crystal & space group & case & method & summed spin population Σρ(Ca) [electrons] & summed spin population Σρ(Fe) [electrons] & summed spin population Σρ(Ga) [electrons] & summed spin population Σρ(O) [electrons] \\
\hline
beta-Ga2O3 & C2/m & Ca on Ga's site next to Fe on Ga's site, charge -1, spin 5/2, on the Ga site with 6 O at a mean 2.00 Å and the Ga site with 6 O at a mean 2.00 Å, about C1 symmetry & PBEsol on HSE06 geometries & 0.00 & 4.02 & 0.07 & 0.90 \\